Compound  Symmetry  System  Theory  V/N [Å³ per atom]
Ga$_2$PtZr$_6$  No. 189  -  SevenNet-0 (machine-learned potential)  20.9
As$_6$GaIn$_6$Sb  No. 160  P = 0.5 GPa  GGA-PBEsol  28.0